Computed values

When the net deposition reaction WCl5 (g) + 5⁄4 N2H4 (g) -> W (s) + 5⁄4 N2 (g) + 5 HCl (g) is calculated with ωB97M-V with measured sublimation enthalpies (remark: this method missed its lab check), the reaction enthalpy at 298 K is -1.22 eV.
When adsorbed N* on the (111) facet of Co in Fm-3m, No. 225 (unreconstructed, with the B step (close-packed, with a triangular microfacet), on the vicinal (332) surface with terraces 11.3 Å wide, one N per 7.3 Å of step, with N at the step, bonded to 1 Co of the terrace, 1 Co of the step's edge and 2 Co of the step's foot) is calculated with r2SCAN+rVV10 on rescaled PBEsol geometries (remark: not checked against measurements; a single point with large forces left, so relaxing it would change the energy), the energy relative to its best terrace site is -0.17 eV.
We ran binary-encounter-Bethe (BEB) theory on Hartree-Fock orbitals with an ωB97M-V threshold on gaseous SO2Cl (name: chlorodioxosulfur) (remark: this method missed its lab check) and found that its peak total electron-impact ionization cross section is 7.56 Å².
We ran LAK on r2SCAN geometries on an O atom (bonded to 4 In; 3.78 Å from the defect) at two interstitial H from a split H2 (charge 0; as one H on metal and a hydroxyl; the metals nearest to either H are In at 1.9 Å, In at 2.0 Å, In at 2.5 Å, In at 2.6 Å and In at 2.7 Å) in amorphous mixed oxide of indium, gallium and zinc in the atomic proportions 10:1:1 (remark: such values missed their lab check; a learned potential made the glass) and found that its quadrupole coupling C_Q of ¹⁷O is 2.47 MHz.
We ran r²SCAN on boron substituting for beryllium in bromellite (BeO) (net spin 0 μB at charge -3 and 1 μB at charge -4, in a metastable form at charge -4) (remark: the same atoms are lower as another defect; an unsure charge correction; such values missed their lab check) and found that its relaxation energy (charge -3, from the geometry of charge -4) is 2.19 eV and its relaxation energy (charge -4, from the geometry of charge -3) is 1.80 eV.
When zinc substituting for ruthenium in Ru2Al3 in I4/mmm, No. 139 (rich limits set by the pure elements or spontaneous vacancies, ignoring other compounds) is calculated with optB86b-vdW on r2SCAN geometries (remark: not checked against measurements), the solution energy (Ru-rich, Zn from bulk Zn) is 1.56 eV and the solution energy (Al-rich, Zn from bulk Zn) is -0.11 eV.
We ran r2SCAN with HSE06 band edges on scandium substituting for carbon in Si2CN4 in Aea2, No. 41 (remark: less sure for a partly filled d or f shell; the carriers may be the host's own; a charge may not be stable; the host's gap may be too narrow; this method missed its lab check) and found that its transition level above valence band (-1/-2) is 4.47 eV and its transition level below conduction band (-1/-2) is 1.31 eV.
We ran r²SCAN on decohesion at a (100) layer of interstitial nitrogen atoms in Cu in Fm-3m, No. 225 (3.92 N per nm² or 1 per 4 primitive cells of the plane, neutral cell, cut between atomic planes 1.79 Å apart) (remark: not checked against measurements) and found that its change in the relaxed work of separation per N atom (its segregation energy from the crystal to the new surface, negative if it embrittles) is -1.67 eV, its relative change in the relaxed work of separation (from the pure crystal's) is -30.1 % and its relaxed work of separation (both faces together) is 2.43 J/m².
When a C atom (in C2H5; bonded to 2 H and C, and to Hf of the surface) of the adsorbed product of the step GaEt3 → GaEt2* + Et* on pristine monoclinic HfO2(-111) (coverage 0.76 per nm²) is calculated with r2SCAN+rVV10 (remark: the product may have lower forms), the shortest bond length C-H is 1.09 Å, the longest bond length C-H is 1.10 Å, the bond length C-C is 1.53 Å, the bond length C-Hf (to the surface) is 2.26 Å and the height above the adsorbate-free surface's top heavy atom is 1.4 Å.
We ran r2SCAN ΔSCF on HSE06 geometries on a Hf atom (bonded to 1 H at 1.90 Å and 7 O at 2.00 to 2.73 Å; bonded to the added H; 1.1 Å into the amorphous HfO2 from the interface) at interstitial H (charge -1; 0.2 Å into the amorphous HfO2 from the interface) in a stack of non-crystalline HfO2 layer over a non-crystalline Al2O3 underlayer (remark: atoms' shifts narrowly missed their lab check; one small model of the interface; includes a wider rearrangement of the stack; the frozen core made Hf's shifts 21% too large in test molecules) and found that its core-level Hf 4f binding-energy shift (relative to the same atom without the defect) is -0.61 eV.
When the reaction O-H* + Zr(NMe2)4 → O-Zr(NMe2)3* + HNMe2 (first ligand exchange) on Ge(100)-(2×1) with one OH and one H per dimer, all OH on the same side of the dimer row (1.28 nm² cell) is calculated with r2SCAN+rVV10 (remark: not checked against measurements), the adsorption energy before reaction (negative if bound) is -1.35 eV, the reaction energy (from the separated reactants to the separated products) is -1.31 eV, the reaction energy (from the separated reactants to the separated products, at the best site found) is -1.50 eV, the reaction energy (from the separated reactants to the adsorbed products, before desorption) is -2.27 eV and the desorption energy of the gaseous product is 0.96 eV.
When a C atom (in C4H10AlO; bonded to H, O and 2 C) of reacted AlMe2(OiPr) (split into C4H10AlO (on Ge and Si) and CH3 (on Si)) on p(2×2) asymmetric-dimer phase of clean Si0.5Ge0.5(100) (coverage 0.82 per nm²) is calculated with r2SCAN ΔSCF on r2SCAN+rVV10 geometries (remark: not checked against measurements; one random arrangement of the alloy; other products may be lower), the initial-state part of the C 1s shift (relative to C bonded to H, O and 2 C in gaseous AlMe2(OiPr)) is 2.08 eV.
When the band of the antisymmetric C-H stretch of CH3 bonded to N (mixed with the C-H stretch of CH3 bonded to Si; the lower in wavenumber of 2 such; 2 modes per cell) at the reacting site after the step SiMe3(NMe2) → SiMe3* + NMe2* on bare (010)-oriented β-Ga2O3 surface (1.4 nm² cell) is calculated with GGA-PBEsol (remark: the product may have lower forms), the mean length of the stretching bonds is 1.105 Å.
When the band of the Si-N stretch of N bonded to two C and Si (mixed with the N-C stretch of CH3 bonded to N; N-C stretch of CH2 bonded to C and N; one mode per cell) at the reacting site after the step Si-H* + Hf(NEtMe)4 → Si-NEtMe* + HfH(NEtMe)3 on H-saturated Si(100)-2×1 (two H per dimer, one on each Si) (1.2 nm² cell) is calculated with r2SCAN+rVV10 (remark: the product may have lower forms), the mean length of the stretching bonds is 1.731 Å, the Cartesian force constant between the bond's two atoms (along the bond) is 20.1 eV/Å² and the share of the named motion in the band is 44 %.
When the first transition state in the aqueous oxidation of the Si-Si bond of Si(OH)2-Si on an edge of a ten-atom cage cut from silicon and capped with H, as on a (100) face (a cluster model of silicon) by H2O2 with NH3 (3 further explicit waters, etchant at 1 mol/L, its parts already together, multistep oxidation; at this point: Si-O forms) is calculated with B3LYP-D4/C-PCM, the Si-Si distance (bond to the leaving group) is 2.395 Å, the magnitude of the imaginary frequency is 146 cm-1, the Si-O distance (forming bond) is 2.340 Å and the angle between the forming bond and the bond to the leaving group is 173 degrees.
When indium on the hafnium site near the interface of a-HfO2 on a-InGa3Zn2O8 (1.4 Å into the amorphous HfO2 from interface 2, at a site bonded to 6 O) is calculated with HISS (remark: one site in one model; shallow levels aren't counted), the stable charge with the Fermi level at the VBM of amorphous InGa3Zn2O8 is 1 e and the stable charge with the Fermi level at the CBM of amorphous InGa3Zn2O8 is -1 e.